Zn2CdTe3 (space group No. 36) by HSE -> average electron effective mass 0.11 m_e